Computed values

formula, symmetry, theory, workfunction [eV]
Nb4AlC2 (130), Cmcm, PBEsol, 4.30
Ba3Sn2 (10-11), R-3, r2SCAN, 2.59
ScTaC2 (10-14), R-3m, r2SCAN, 4.19
Ca3EuO4 (01-15), R-3m, r2SCAN+rVV10, 2.12
CsCl-type TiTc (310), -, r2SCAN, 3.72
VW (111), Cmmm, r2SCAN, 4.86
SrZnBi2 (118), I4/mmm, r2SCAN+rVV10, 3.54
V3GeN (130), Cmcm, PBEsol, 4.28